Compound	Space group	System	Theory	Ionization energy [eV]
Ca₂SrF₆(110)	Immm, No. 71	thickness t = 9.8 Å	HSE06@PBE	9.7